r2SCAN meta-GGA run on Na2Ta6C7 in R-3m finished: enthalpy of formation = -0.40 eV atom⁻¹
HSE06 hybrid DFT run on Ca3PoO6 in R-3 finished: calculated electronic band gap = 3.23 eV
HSE06 hybrid DFT run on NaAu3TiTe4 in P-43m finished: calculated smallest direct gap = 1.83 eV
r2SCAN+U run on LiFeAl4O8 in F-43m finished: enthalpy of formation = -2.98 eV atom⁻¹
r2SCAN meta-GGA run on Mn5AlB4 in Pmmm finished: V/N = 9.7 Å³ per atom
r2SCAN meta-GGA run on RbKPdTeO5 in P-1 finished: enthalpy of formation = -1.34 eV atom⁻¹
r2SCAN meta-GGA run on (0001) Hf3C2Sb2 surface in R-3m finished: adsorption energy of the undissociated H2O molecule with the r²SCAN meta-GGA = -0.09 eV
r2SCAN meta-GGA run on AgPo in P63/mmc finished: mass density = 9.75 g/cc, decomposition energy (negative if stable) = 56 meV per atom, cohesive energy of the solid = 2.48 eV atom⁻¹, DOS at the Fermi level = 0.55 per eV per atom